r²SCAN run on Co₂MgNb (P4/mmm) finished: shortest Nb–Co distance = 2.57 Å, shortest Mg–Co distance = 2.78 Å
r2SCAN+rVV10 run on I₆Na₃Pu (C2) finished: shortest Pu–I distance = 3.10 Å, shortest Na–I distance = 3.15 Å
r²SCAN run on MgNa₂PaS₄ (P2/m) finished: shortest Mg–S distance = 2.66 Å, shortest Pa–S distance = 2.68 Å, shortest Na–S distance = 2.84 Å
r²SCAN run on Hf₂N₄ScZr (P2/m) finished: shortest Hf–N distance = 2.24 Å, shortest Sc–N distance = 2.27 Å, shortest Zr–N distance = 2.29 Å
r2SCAN+U+rVV10 run on Br₆HgTi₂ (C2/m) finished: shortest Ti–Br distance = 2.54 Å, shortest Hg–Br distance = 3.59 Å
r²SCAN run on In₈Ni₃Pd₂ (Cmmm) finished: shortest Ni–In distance = 2.68 Å, shortest Pd–In distance = 2.73 Å
r²SCAN run on AuInLaZn₂ (I-4m2) finished: minimum Zn–Zn interatomic distance = 2.44 Å, shortest Au–Zn distance = 2.69 Å, shortest Zn–In distance = 2.69 Å, shortest La–Zn distance = 3.34 Å
r²SCAN run on Rb3CuF5 (P4/mbm) finished: shortest Cu–F distance = 1.86 Å, shortest Rb–F distance = 2.71 Å
r²SCAN run on Sc2MgCo (P4/mmm) finished: shortest Sc–Co distance = 2.72 Å, minimum Mg–Mg interatomic distance = 3.20 Å
r2SCAN+rVV10 run on Cl₂F₄GeTl₂ (C2/m) finished: shortest Ge–F distance = 1.80 Å, shortest Ge–Cl distance = 2.31 Å, shortest Tl–F distance = 2.96 Å
r2SCAN+U run on NaLaFeWO6 (P21) finished: shortest W–O distance = 1.82 Å, shortest Fe–O distance = 2.03 Å, shortest Na–O distance = 2.39 Å, shortest La–O distance = 2.41 Å
r2SCAN+rVV10 run on BiS₃Sr (P2₁2₁2₁) finished: minimum S–S interatomic distance = 2.09 Å, shortest Bi–S distance = 2.52 Å, shortest Sr–S distance = 2.93 Å